Q: What does HSE06 ΔSCF on r2SCAN+rVV10 geometries give for a surface Ge atom (bonded to 3 Ge, and to Cl of the adsorbate; 0.6 Å below the adsorbate-free surface's top heavy atom) beside intact adsorbed BCl3 on bare Ge(100), with buckled dimers (p(2×2)) (coverage 0.78 per nm²) (remark: its lab check passed, but had no case like this; partly dissociated, with a bond stretched by over 18%; a 3p hole stands in for the 3d one; at best metastable, as a reacted form is lower)?
A: The EB(Ge 3d5/2) (adsorbate-free surface E_vac = 0, calibrated to one experimental line) is 34.22 eV and the germanium 3d5/2 core-electron binding energy shift (ΔCEBE) from the same level in the substrate is 0.40 eV.

Q: What does HSE06 ΔSCF on r2SCAN+rVV10 geometries give for a surface Ge atom (bonded to 3 Si, and to Ta of the adsorbate; 0.4 Å below the adsorbate-free surface's top heavy atom) beside intact adsorbed TaCl5 on bare Si0.5Ge0.5(100), with buckled dimers (p(2×2)) (coverage 0.82 per nm²) (remark: its lab check passed, but had no case like this; one random arrangement of the alloy; partly dissociated, with a bond stretched by over 18%; a 3p hole stands in for the 3d one)?
A: The EB(Ge 3d5/2) (adsorbate-free surface E_vac = 0, calibrated to one experimental line) is 33.77 eV and the germanium 3d5/2 core-electron binding energy shift (ΔCEBE) from the same level in the substrate is -0.17 eV.